{"formula": "YTi₂Ir₂", "sg": "I4/mmm", "case": "(001) face", "xc": "the study of adsorption in HSE06+D4 (starting from r2SCAN's structures)", "remark": "on one of two sides that nearly tie", "adsorption energy ΔE_H calculated with HSE06+D4 [eV]": -0.73}
{"formula": "sulvanite Cu₃NbTe₄", "sg": "P-43m", "xc": "r²SCAN", "electronic dielectric permittivity ε_el (r2SCAN meta-GGA)": 9.40}
{"formula": "Laves phase Mg₂Cu₃Si", "case": "(10-12) face", "xc": "r²SCAN", "vacuum work function [eV]": 3.52}
{"formula": "Ni₇Cu₂", "sg": "P-31m", "xc": "r²SCAN", "theoretical density [g/cm³]": 9.28, "signed distance to the hull of all other phases (positive above) [meV per atom]": 39, "crystal binding energy relative to isolated atoms [eV per atom]": 4.45, "density of states at the Fermi level [per eV per atom]": 1.10}